Simulation summary

| formula | symmetry | system | functional | remark | result |
|---|---|---|---|---|---|
| SrLa2P | Cm | neutral P vacancy, 36-atom cell | r²SCAN | - | N(E) within ~0.4 eV of EF 1.310 states/eV per atom |
| AgBiZn | C2/m | - | r²SCAN | - | N(E) within ~0.4 eV of EF 0.258 states/eV per atom |
| Cu2Mg3P4Zn2 | P-3m1 | Al-for-Zn substitution, substituted fraction x = 1/8 | r²SCAN+SOC | - | N(E) within ~0.4 eV of EF 0.124 states/eV per atom |
| C4Hf5N2Ta | P-3m1 | Zr-for-Hf substitution (site 3 of 3), substituted fraction x = 1/15 | MS1 | - | N(E) within ~0.4 eV of EF 0.180 states/eV per atom |
| FeSiTi | Pnma | - | LDA | - | N(E) within ~0.4 eV of EF 0.595 states/eV per atom |
| Al3La2Pt | R-3m | Zn-for-Al substitution, substituted fraction x = 1/12 | r²SCAN | - | N(E) within ~0.4 eV of EF 0.531 states/eV per atom |
| Cu4RhTa | F-43m | - | rev-vdW-DF2 | - | N(E) within ~0.4 eV of EF 0.411 states/eV per atom |
| Au3V2 | P4/nmm | In-for-Au substitution (site 2 of 3), substituted fraction x = 1/24 | GGA-PBEsol | not the ground state; doubtful: the cells may be in different spin or electronic states, so their differences needn't come from the stated change | N(E) within ~0.4 eV of EF 0.902 states/eV per atom; spin polarisation of the electronic states near the Fermi level 30.59 %; total spin magnetic moment of the cell 8.233 Bohr magnetons; largest atomic spin magnetic moment 1.788 Bohr magnetons |
| Au3GeMg4 | P4/mmm | neutral Mg on the Au site (next to 6 Au and 8 Mg), calculated in a cell of 32 atoms | GGA-PBEsol | - | N(E) within ~0.4 eV of EF 0.286 states/eV per atom |
| C4MoSi3 | P1 | neutral C vacancy (site 2 of 4), calculated in a cell of 32 atoms | r²SCAN | doubtful: the cells may differ in a second way, such as a distortion that only some of them made, so their differences needn't come from the stated change | N(E) within ~0.4 eV of EF 0.253 states/eV per atom |
| Rh2Ga5 | P-1 | neutral Ga vacancy (12-fold site), 28-atom cell | r²SCAN+SOC | - | N(E) within ~0.4 eV of EF 0.238 states/eV per atom |
| SrPd2InSi | P4/nmm | neutral Sr vacancy, 30-atom cell | rev-vdW-DF2 | - | N(E) within ~0.4 eV of EF 0.514 states/eV per atom |
| C6Cr23 | Fm-3m | Cd-for-Cr substitution (4-fold site), substituted fraction x = 1/23 | optB86b-vdW | - | N(E) within ~0.4 eV of EF 0.908 states/eV per atom |
| NiS6Ti3 | P-31c | Sn-for-Ni substitution, substituted fraction x = 1/4 | optPBE-vdW | - | N(E) within ~0.4 eV of EF 0.478 states/eV per atom |
| Ba2CuPd4Sn3 | P-4m2 | - | GAM | - | N(E) within ~0.4 eV of EF 0.590 states/eV per atom |
| Mo2S8WZr | P3m1 | La-for-Zr substitution, substituted fraction x = 1/4 | HISS | - | N(E) within ~0.4 eV of EF 0.084 states/eV per atom |
| CuNiSi2Y | I-4m2 | neutral Si vacancy, calculated in a cell of 25 atoms | LDA | - | N(E) within ~0.4 eV of EF 0.486 states/eV per atom |
| Al4CoCu5 | C2/m | neutral Co on the Cu site (next to 5 Al, 2 Co and 4 Cu), calculated in a cell of 30 atoms | WC | - | N(E) within ~0.4 eV of EF 0.543 states/eV per atom; spin polarisation of the electronic states near the Fermi level -36.89 %; total spin magnetic moment of the cell 4.668 Bohr magnetons; largest atomic spin magnetic moment 1.231 Bohr magnetons |
| In5Ti2 | P4/mbm | Cd-for-In substitution (site 2 of 2), substituted fraction x = 1/20 | GGA-PBEsol | - | N(E) within ~0.4 eV of EF 0.695 states/eV per atom |
| RuYZn2 | I4/mmm | - | OFR2 | - | N(E) within ~0.4 eV of EF 0.379 states/eV per atom |
| Al2Ni3Pd6Pt5 | C2 | - | GGA-PBEsol | doubtful | N(E) within ~0.4 eV of EF 1.083 states/eV per atom |
| ZrPd6Sb | P4/mmm | - | HSE | - | N(E) within ~0.4 eV of EF 0.349 states/eV per atom |
| HfSe2TaTe2 | P2/m | - | r²SCAN+D3(BJ) | - | N(E) within ~0.4 eV of EF 0.405 states/eV per atom |
| NbS2Se2W | Cm | - | vdW-DF3-opt1 | - | N(E) within ~0.4 eV of EF 0.446 states/eV per atom |